According to BEEF-vdW, on RPBE's structures, the (131) face of TaNb5C6 (C2/m) has a ΔE_ads of H* (DFT, BEEF-vdW) of 0.18 eV, a ΔE_ads of N* (DFT, BEEF-vdW) of -0.14 eV and a BEEF-vdW adsorption energy of H relative to that of N of 0.32 eV.
According to DFT (r2SCAN), GdIr3B2 (P6/mmm) has a modulus of rigidity of 142 GPa and a modulus of elasticity of 362 GPa.
According to r²SCAN+rVV10, Ba2AgScO4 (P4/mmm) has an atomic volume of 17.6 A^3/atom.
According to DFT (r2SCAN), the (10-11) face of SrSiTeO6 (P312) (remark: may be polar) has a surface energy per unit area of 1.09 J m-2.
At the the study of adsorption in HSE06+D4 (starting from r²SCAN's structures) level, the (10-12) face of La3P2Se (P-3m1) shows a H* adsorption energy ΔE_ads (hybrid DFT, HSE06+D4) of 0.24 eV.
According to DFT (r2SCAN), CuTl2As (Cmcm) has a formation energy per atom of 0.01 eV per atom.
At the DFT (r2SCAN) level, the (101) surface of ZnGa2S4 (P-42m) (remark: may be polar) shows a surface energy per unit area of 0.75 J m-2.
According to DFT (r2SCAN), the (130) face of CsGaS2-mC16 has a surface energy per unit area of 0.19 J m-2.
According to DFT (r2SCAN), Ga15Sn8IrO32 (P1) has a bulk modulus B0 of 62 GPa.
At the DFT (r2SCAN) level, Mn6GaGe (P-6m2) shows a largest site-resolved magnetic moment of 3.69 Bohr magnetons, a μ_0M_s of 0.61 T, a magnitude of the spin polarization at the Fermi level of 32 % and an energy of the lowest non-ferromagnetic order relative to the ferromagnetic state of -86 meV per magnetic atom.
At the DFT (r2SCAN) level, TiMo2Si6 (C222) shows a modulus of rigidity of 156 GPa and a modulus of elasticity of 370 GPa.
At the r²SCAN+U level, SrBi16Ni7O48 (C2/m) shows a density of 8.24 g cm⁻³, an energy above the convex hull of competing phases of 39 meV atom⁻¹ and a N(EF) of 0.04 per eV per atom.